First-principles data

At the transition-state theory on optB88-vdW//r²SCAN+rVV10 level, the reaction O-H* + Ru(EtCp)2 → O-Ru(EtCp)* + EtCpH (Ru(EtCp)2 = bis(ethylcyclopentadienyl)ruthenium) at a full inhibitor layer of bis(dimethylamino)dimethylsilane (bound by SiMe2(NMe2)2 + H* → SiC4H12N* + C2H7N; 2.3 per nm²) on hydroxylated monoclinic ZrO2 (-111) surface with a bridging OH density of 4.5 nm⁻² (at a gas pressure of 10 Pa, in a 1.33 nm² simulation cell) (remark: not checked against measurements; from a constrained structure, not a true saddle; the reference layer relaxed to a lower form; with estimated vibrations) shows a log10 of the rate constant of the reaction from the adsorbed state in s⁻¹ (250 °C) of -52.5. According to r2SCAN, a Si dangling bond (backed by two Si and one Ge) near the interface of HfO2/SiO2 on Si0.75Ge0.25(001) strained to Si (0.4 Å into the Si0.75Ge0.25 from interface 1, the upper (001) face of Si0.75Ge0.25 against SiO2, total charge +1, reaction: Si-H → bare Si + H in a nearby bond) (remark: one path at one site in one model; the products have a lower arrangement; the same calculation in HSE06 missed its lab check) has an energy of the final state relative to the neutral passivated site alone and a hole at the valence edge of Si0.75Ge0.25 of 2.09 eV. According to rev-vdW-DF2, the band of the Si-H stretch of SiH bonded to three C (one mode per cell) at the reacting site before the step SiH3(g) + H* → SiH4(g) (at a surface Si atom) on H-covered 4H-SiC(0001) (A_cell = 1.0 nm²) has a mean length of the stretching bonds of 1.503 Å. At the RPBE//rev-vdW-DF2 level, CHC adlayer on the Mo(321) surface (lateral cell area: 1.11 nm²) (remark: the surface itself rearranges; a forced packing, past saturation) shows a mean formation energy per adsorbate (12.6 per nm², against CH4(g) and H2(g)) of 3.56 eV. At the scalar-relativistic r²SCAN level, a two-atom system of uncharged Na and Mn in free space (lowest state found, φ defined by V(r) = (Z_1Z_2e²/4πε_0r)φ(r)) (remark: not checked against measurements) shows a screening function (1 Å apart) of 0.0140, a screening function (1.1 Å apart) of 0.0100, a screening function (1.2 Å apart) of 0.00720, a screening function (1.3 Å apart) of 0.00523, a screening function (1.4 Å apart) of 0.00387 and a screening function (1.5 Å apart) of 0.00288. At the HSE06 level, a Sb_{B} center in c-BN (defect charge of +2) (remark: from a small supercell, whose images affect the defect strongly) shows an on-site force constant of Sb (in any direction) of 57.1 eV/Å². According to RPBE//r²SCAN+rVV10, the reaction N(g) → N(surface) on initially unpassivated iridium (111) surface with nitrogen adsorbed to an areal density of 15.7 atoms/nm² (A = 0.76 nm² per surface cell) (remark: r2SCAN+rVV10 missed its lab check; a rebuilt layer, which a real surface needn't reach) has a mean reaction energy (from zero up to this coverage) of -3.91 eV. According to DD-r²SCAN, a N_{Al} center in wurtzite AlN [P63mc, hexagonal] (spin state with total moment 0 μB for defect charge +2 and 1 μB for defect charge +1) has a transition level above valence band (+2/+1) of 1.59 eV and a transition level below conduction band (+2/+1) of 5.06 eV. According to HSE06, a W_{Sn} center in tetragonal SnO has a distance from the W atom to its nearest neighbour, O (charge +2) of 1.88 Å and a displacement of the W atom from the lattice site (charge +2) of 0.52 Å. At the optB88-vdW//rev-vdW-DF2 level, the reaction NbI5(g) + Si2Cl6(g) + 11/2 H2(g) → NbSi2(s) + 6 HCl(g) + 5 HI(g) (remark: this method missed its lab check, putting depositions too far uphill) shows an electronic reaction energy of 6.91 eV, a reaction free energy with each gas at 1 bar (200 °C) of 4.21 eV, a reaction free energy with each gas at 1 bar (300 °C) of 3.69 eV and a reaction free energy with each gas at 1 bar (400 °C) of 3.17 eV. According to r2SCAN, B2 RuSi (remark: not checked against measurements) has a Fermi surface area summed over both spins of 17.4 Å⁻², a mean Fermi velocity of 12.0 ×10⁵ m/s and a density of states at the Fermi level of 0.115 states/(eV atom). At the r2SCAN level, Ti vacancy in Ti5Si3 [P63/mcm] (the 4d Ti site) (remark: its electronic state is unsure) shows a relaxation volume (192-site supercell) of -6.0 Å³ and a distance from the vacant site to the nearest Ti atom of 2.43 Å. At the r²SCAN+rVV10 level, wurtzite Al0.83Sc0.17N with 12.5% In on the cation sublattice (σ = 0, single SQS configuration, Al34Sc8In6N48) shows a static permittivity perpendicular to c (at fixed strain) of 9.07 and a static permittivity along c (at fixed strain) of 11.23. According to scalar-relativistic r²SCAN, a two-atom system of uncharged Pd and Hf in free space (Hf → Pd (at rest), vs. E_lab, classical scattering on the repulsive part of V(r), lowest state found) (remark: not checked against measurements) has a nuclear stopping cross section (at 268 eV) of 602 eV Å², a nuclear stopping cross section (at 803 eV) of 1210 eV Å², a nuclear stopping cross section (at 2677 eV) of 2420 eV Å² and a nuclear stopping cross section (at 8032 eV) of 4120 eV Å². According to ωB97M-V/SMD//B3LYP-D4, the third intermediate in the aqueous cleavage of the Si-N bond of SiF3-NH2 (a cluster model of silicon nitride) by acid hydrolysis with H3O⁺ (3 further explicit waters, etchant at 1 mol/L, associative path; at this point: adduct) has a Si-N Wiberg bond order (bond to the leaving group) of 0.47, an intrinsic atomic orbital charge on the central Si of 2.04 e, an intrinsic atomic orbital charge on the leaving N of -0.78 e and a Si-O Wiberg bond order (new bond) of 0.69. At the r2SCAN level, hexagonal TaN [P-6m2, hexagonal] (WC-type, uniaxial tension along [10-10], other stress components relaxed) shows a strain energy (at 15% tensile strain) of 357.7 meV/atom, a strain energy (at 17.5% tensile strain) of 461.7 meV/atom, a strain energy (at 20% tensile strain) of 569.3 meV/atom and a strain energy (at 22.5% tensile strain) of 676.1 meV/atom. At the LAK on r²SCAN geometries level, an In atom (with a share of the trapped electrons; neighbours O at 2.16, 2.20, 2.27, 2.36 and 2.44 Å; nearest metal Zn at 3.07 Å; 1.9 Å from the defect) at an O vacancy (charge 0; the missing O was bonded to 2 In and 1 Zn; nearest metals Zn at 1.6 Å, In at 1.9 Å, In at 2.3 Å, Zn at 2.7 Å and Zn at 3.1 Å) in non-crystalline In-Zn oxide of metal composition In:Zn = 1:3 (remark: such values missed their lab check, which had only other elements; a learned potential made the glass; it may ionize in a larger cell) shows a quadrupole coupling C_Q of ¹¹⁵In of 215 MHz and a field-gradient asymmetry η of 0.51. At the r2SCAN level, a Zn atom (bonded to 3 O and 1 H; to 4 O without the defect; 1.98 Å from the defect) at an O vacancy holding two H (charge 0; as two H on metals; the missing O was bonded to 1 In and 3 Zn; nearest metals Zn at 2.0 Å, Zn at 2.1 Å, In at 2.4 Å, Zn at 2.6 Å and Zn at 2.6 Å) in non-crystalline In-Zn oxide of metal composition In:Zn = 1:5 (remark: not checked against measurements; a learned potential made the glass; with the core hole its sign may differ) shows an initial-state Zn 1s binding-energy shift (relative to its element's mean in the defect-free film) of 0.57 eV and an initial-state Zn 1s binding-energy shift (relative to the same atom without the defect) of 0.84 eV. At the HSE06 level, the V_{Si}–H_{i} pair in alpha-quartz SiO2 [P3221, trigonal] (charge +1, spin 1, about C1 symmetry, nucleus: Si with 4 O at 1.57 to 1.80 Å, part of the defect, 3.48 Å from the atom with the most spin) (remark: the isotropic part lacks core polarization) shows an isotropic ²⁹Si hyperfine coupling a of 0.11 MHz and an axial ²⁹Si hyperfine coupling b (A∥ = a + 2b) of -0.44 MHz. According to HSE06+rVV10 on r²SCAN+rVV10 geometries, Mg on free-standing divacancy graphene (remark: not checked against measurements; leaving the opening costs more) has a barrier to pass through the sheet from its deepest site of 0.90 eV. According to HSE06 on r²SCAN geometries, a Zn atom (neighbours O at 1.89, 1.93, 2.02 and 2.20 Å; H at 1.75 Å; nearest metal Ga at 2.96 Å; 1.75 Å from the defect) at interstitial H (charge 0; as H on metal; nearest metals Zn at 1.8 Å, Zn at 2.3 Å, In at 3.2 Å, Ga at 3.2 Å and In at 3.3 Å) in InGaZnO4 with an amorphous structure (remark: a learned potential made the glass; the structure isn't a minimum in HSE06; the isotropic part lacks core polarization; this form is never the stable one in HSE06) has an isotropic ⁶⁷Zn hyperfine coupling of -59.7 MHz, a principal ⁶⁷Zn hyperfine value (smallest in size) of -35.7 MHz, a principal ⁶⁷Zn hyperfine value (middle in size) of -64.4 MHz and a principal ⁶⁷Zn hyperfine value (largest in size) of -78.9 MHz. According to PBEsol, orthorhombic Ta3B4 [Immm, orthorhombic] (r²SCAN geometry, a < b < c setting) has a ballistic conductance per area (across the (111) plane) of 0.731 ×10¹⁵ S/m². At the RPBE ΔSCF on r²SCAN+rVV10 geometries level, a surface W atom (bonded to H and 10 W, and to C of the adsorbate; level with the adsorbate-free surface's top heavy atom) beside reacted SiMe3(NHSiMe3) (split into C5H16NSi2 (on W) and CH3 (on W)) on bare W(110) (coverage 0.88 per nm²) (remark: its lab check passed, but had no case like this; other products may be lower) shows a core-level W 4f7/2 binding energy (from the Fermi level, calibrated to one measured line) of 31.22 eV and a core-level W 4f7/2 binding-energy shift (relative to the substrate's own line) of -0.17 eV. According to r²SCAN + T-matrix and Boltzmann transport, a Mg_{Al} center in corundum (Al2O3) (direction-averaged, q = -1, n_def = 1e20 cm⁻³, carrier-phonon scattering not included) (remark: this method missed its lab check on dopants that give free carriers) has a lattice thermal conductivity at 300 K (with only the defect's mass change) of 39.5 W/(m K).